First-principles data

According to WC, FeLuSr2O6 [#225] (remark: not the ground state) has a largest local spin magnetic moment μ_spin of 2.377 μ_B.